First-principles data

[r2SCAN+U+rVV10] RbCu2ZrCl8 (P-1, no. 2): heat of formation = -1.55 eV/atom